Simulation summary

With r²SCAN, we obtain for Au₂GeIn [Pmmn, No. 59] an elastic modulus c44 of 36.1 GPa, an elastic modulus c55 of 10.1 GPa and an elastic modulus c66 of 36.8 GPa.

With r²SCAN+rVV10, we obtain for ordered Hf₀.₇₅Zr₀.₂₅Se₂ [R3̄m, No. 166] an elastic modulus c11 of 121 GPa, an elastic modulus c12 of 24.8 GPa, an elastic modulus c13 of 9.0 GPa, an elastic modulus c33 of 33.8 GPa, an elastic modulus c44 of 4.4 GPa and an elastic modulus c14 of 1.1 GPa.

Calculations on Ag₂SSe₃SnSr [P1, No. 1] with r²SCAN+rVV10 yield an elastic modulus c45 of 2.4 GPa, an elastic modulus c46 of -1.3 GPa and an elastic modulus c56 of 0.8 GPa.

Calculations on CaO₅SiV [C2/c, No. 15] with r²SCAN+U yield an elastic modulus c46 of 24.3 GPa.